Ti5TaAl4 [P4/mmm]
functional: r2SCAN
mean Ti Bader volume: 12.8 Å^3
mean Ta Bader volume: 23.1 Å^3
mean Al Bader volume: 19.5 Å^3

Rb3Ag2PbCl9 [P-3m1]
functional: r2SCAN+rVV10
mean Rb Bader volume: 30.0 Å^3
mean Ag Bader volume: 16.1 Å^3
mean Pb Bader volume: 19.5 Å^3
mean Cl Bader volume: 31.2 Å^3

La8PdAg2 [C2/m]
functional: r2SCAN
mean La Bader volume: 30.1 Å^3
mean Pd Bader volume: 34.2 Å^3
mean Ag Bader volume: 34.3 Å^3

Sr3In2Sn4 [C2/m]
functional: r2SCAN
mean Sr Bader volume: 21.9 Å^3
mean In Bader volume: 29.0 Å^3
mean Sn Bader volume: 40.6 Å^3

Ca2PdP3 [Fmmm]
functional: r2SCAN
mean Ca Bader volume: 13.5 Å^3
mean Pd Bader volume: 22.9 Å^3
mean P Bader volume: 23.2 Å^3

Sr2CuIn8 [P4/mmm]
functional: r2SCAN
mean Sr Bader volume: 18.9 Å^3
mean Cu Bader volume: 17.4 Å^3
mean In Bader volume: 28.8 Å^3

Ca3Ni2In3 [C2/m]
functional: r2SCAN
mean Ca Bader volume: 15.3 Å^3
mean Ni Bader volume: 20.2 Å^3
mean In Bader volume: 34.5 Å^3

C6H6N2O4 [Pc]
functional: r2SCAN+rVV10
mean C Bader volume: 7.0 Å^3
mean H Bader volume: 4.1 Å^3
mean O Bader volume: 16.9 Å^3
mean N Bader volume: 12.2 Å^3